r2SCAN run on Ti3TaSi4 in Pm, (210) surface finished: surface energy σ = 1.51 J/m²
r2SCAN run on Rb₂PdPt(0 0 1) slab in P2₁/m finished: surface energy σ = 0.16 J/m²
r2SCAN run on InAl₃N₄(1 1 0) slab in Pmn2₁ finished: surface energy σ = 2.15 J/m²
r2SCAN run on tetragonal PbTiO₃(2 1 0) slab finished: surface energy σ = 0.87 J/m²
r2SCAN+rVV10 run on BiIn₃Te₂(1 1 0) slab in I4/mmm finished: surface energy σ = 0.40 J/m²
r2SCAN run on Ti₄N₃(0 1 0) slab in Cmmm finished: surface energy σ = 1.86 J/m²
r2SCAN run on VNiSi(1 1 2) slab in Pnma finished: surface energy σ = 2.29 J/m²
r2SCAN run on LaTi₇N₈(1 0 0) slab in Fm3̄m finished: surface energy σ = 0.77 J/m²